Computed values

V4Ta2O9 (space group P-1) by r2SCAN+U → max. atomic moment 2.12 μ_B, μ_0M_s 0.00 T, lowest energy among non-FM spin configurations, referenced to FM -179 meV per magnetic atom
dysprosium sesquisulfide (space group R-3c) by an independent-particle absorption spectrum (r2SCAN, shifted to G0W0's gap) (remark: 4f levels left out) → calculated absorption onset relative to the band gap 0.24 eV, optical birefringence at 589 nm 0.036, n at 589 nm 2.35
Ir2PtCaO6 (space group C2/m), temperature: 300 by Boltzmann equation in PET-MAD, on a structure that the potential relaxed and DFT didn't → MLIP-BTE fraction of phonon thermal conductivity arising from intermode tunneling at 300 K 2.00 %, relative contribution of four-phonon processes to the scattering of heat-carrying modes at 300 K, from the Boltzmann transport equation with a machine-learned potential 8.0 %, MLIP-BTE mean free path Λ50 at 50% thermal conductivity accumulation at 300 K 51.4 nm, aa component of the lattice thermal conductivity tensor at 300 K (phonon Boltzmann equation, ML interatomic potential) 29.90 W/(m K), MLIP-BTE κl ∥ b at 300 K 25.43 W/(m K), c-axis lattice thermal conductivity at 300 K from the Boltzmann transport equation with a machine-learned potential 5.91 W/(m K)
NaGaSe2 (space group I-42d) by r2SCANh → mean atomic volume 26.3 Å³ per atom
NaTe2 (space group I4/mmm) by r2SCAN+rVV10 → magnetic moment per atom 0.00 Bohr magnetons per atom
BeOsSi (space group Fdd2) by r²SCAN → calculated smallest direct band-gap energy Eg,dir 1.26 eV
SnGeS2 (space group P21/m), (100) surface by r2SCAN+rVV10 → γ_surf 0.25 J/m^2
Be5Te4Se (space group R3m), temperature: 300 by Boltzmann equation in PET-MAD, on a structure that the potential relaxed and DFT didn't → directionally averaged lattice contribution to the thermal conductivity at 300 K (MLFF + BTE) 36.58 W/(m K), BTE-calculated κ_latt in the direction of easiest heat flow at 300 K (ML interatomic potential) 42.01 W/(m K), MLIP-BTE phonon thermal conductivity at 300 K, minimised over all directions 25.74 W/(m K), ratio of maximum to minimum directional lattice thermal conductivity at 300 K from the Boltzmann transport equation with a machine learning interatomic potential 1.63, κL,avg (300 K, isotopically pure, BTE, MLIP) 50.98 W/(m K), mean frequency-normalised phonon linewidth at 300 K from MLIP-based Boltzmann transport 0.44 %
PdRa6Te3 (space group P-3m1) by r2SCAN+rVV10 → mean atomic volume 51.5 Å³ per atom
Rb6SnI8 (space group R-3) by r2SCAN+rVV10 → density 3.95 g/cm^3, decomposition energy ΔEd (compound minus competing phases) 25 meV/atom, cohesive energy Ec 2.80 eV/atom
Sr3Hg4CdO8 (space group R-3m) by r²SCAN → calculated band gap 2.32 eV
Zn4CuNi3 (space group I4/mmm) by r²SCAN → r2SCAN electron-phonon resistivity at 300 K in the lowest-resistivity direction 3.29 μΩ·cm, resistivity ratio of the least conductive to the most conductive direction at the r2SCAN level 2.14, phonon-limited resistivity at 77 K from the Ziman formula (r2SCAN) 0.77 μΩ·cm, r2SCAN phonon-limited TCR at 300 K 0.363 % per K, Drude transport lifetime τtr at T = 300 K 24.7 fs, plasma energy ħω_p (r2SCAN) 6.23 eV
VNbNdBaO6 (space group P-421m) by r2SCAN, for the best-conducting or the mean polarisation (remark: above a zero of ε1 at 0.82 eV that is too damped to count) → energy ħω_pl of the lowest plasma resonance (highest-conductivity or mean polarisation) 13.35 eV
MnFeO3 (space group P21) by r2SCAN+U → magnetic moment per atom 0.30 Bohr magnetons per atom
half-Heusler ScPtSb (space group F-43m) by HSE → calculated smallest direct band-gap energy Eg,dir 1.30 eV
Ti3N2S2 (space group R-3m) by r²SCAN → magnetic moment per atom 0.00 Bohr magnetons per atom